Calculated properties

PBEsol on HSE06 geometries run on monoclinic ZrO2 [P21/c], La on Zr's site next to N on O's site, charge +1, spin 1/2, on the O site with 3 Zr at a mean 2.09 Å, about C1 symmetry, nucleus: O with 1 N at 1.38 Å and 3 Zr at 2.29 to 2.33 Å, 1.38 Å from the atom with the most spin finished: Fermi contact hyperfine coupling a_iso of ¹⁷O = -6.21 MHz, anisotropic part b of the ¹⁷O hyperfine interaction (A∥ = a_iso + 2b) = -24.6 MHz, ¹⁷O quadrupole coupling constant = -10.7 MHz, N↑ − N↓ in the atom's Voronoi cell = 0.144 electrons
DFT-HSE06 run on monoclinic HfO2 [P21/c, monoclinic], hafnium-site osmium (Os(Hf)), charge +2, spin 1, about C1 symmetry, nucleus: O with 1 Os at 2.09 Å, 3 Hf at 2.22 to 2.30 Å and 2 O at 2.38 to 2.39 Å, 2.09 Å from the atom with the most spin finished: Fermi contact hyperfine coupling a_iso of ¹⁷O = 1.36 MHz, anisotropic part b of the ¹⁷O hyperfine interaction (A∥ = a_iso + 2b) = 3.60 MHz, ¹⁷O quadrupole coupling constant = -6.56 MHz, EFG asymmetry parameter η = 0.11, N↑ − N↓ in the atom's Voronoi cell = 0.000 electrons, PAW-sphere s spin population of the atom = -0.001 electrons